Calculated properties

With r2SCAN on HSE06 geometries, we obtain for Ga on the As site complexed with a Si atom occupying an As lattice site (GaAs–SiAs) in gallium arsenide (charge +1, spin 1, about Cs symmetry, nucleus: As with 4 Ga at 2.45 to 2.48 Å, 3.88 Å from the atom with the most spin, mean of 2 alike) (remark: the ground state is unsure; the isotropic part lacks core polarization; in a test radical the isotropic part was over 25% off the all-electron value) an isotropic ⁷⁵As hyperfine coupling a of 15.8 MHz and an axial ⁷⁵As hyperfine coupling b (A∥ = a + 2b) of 7.50 MHz.